Simulation summary

Calculations on orthorhombic RbGd₂CuS₄ (No. 63) (absolute temperature 600 K) with r2SCAN yield an a-axis κph within one 100 nm crystallite of 1.7 W m-1 K-1, a grain-interior phonon thermal conductivity parallel to b at 100 nm grain size of 0.88 W m-1 K-1 and a single-grain lattice thermal conductivity κl (c axis, 100 nm grain) of 1.0 W m-1 K-1.
With HSE06 + spin-orbit coupling, we obtain for orthorhombic ordered Ba₀.₅Sr₁.₅Si (No. 26) a conductivity-to-relaxation-time ratio (undoped, a direction, 300 K) of 6.4e-05 ×10¹⁸ per Ω m s, a conductivity-to-relaxation-time ratio (undoped, a direction, 600 K) of 0.036 ×10¹⁸ per Ω m s, a conductivity-to-relaxation-time ratio (undoped, a direction, 900 K) of 0.39 ×10¹⁸ per Ω m s, a ratio of b-axis electrical conductivity to relaxation time at 300 K without doping of 9.7e-06 ×10¹⁸ per Ω m s, a ratio of b-axis electrical conductivity to relaxation time at 600 K without doping of 0.0065 ×10¹⁸ per Ω m s and a ratio of b-axis electrical conductivity to relaxation time at 900 K without doping of 0.083 ×10¹⁸ per Ω m s.
With r2SCAN+rVV10, we obtain for tetragonal ordered Mg₀.₅Cd₀.₅GeAs₂ (No. 82) (absolute temperature 600 K) a median mean free path of heat carriers of 92 nm, a median speed of heat-carrying phonons of 2.2 km/s and a thermal-conductivity-weighted median phonon lifetime of 32 ps.
Calculations on rhombohedral ordered In₀.₅Al₀.₅As (No. 160) with HSE06 + spin-orbit coupling yield a conductivity-to-relaxation-time ratio (undoped, a direction, 900 K) of 0.0014 ×10¹⁸ per Ω m s and an intrinsic c-axis conductivity per unit relaxation time (σc/τ) at T = 900 K of 0.0010 ×10¹⁸ per Ω m s.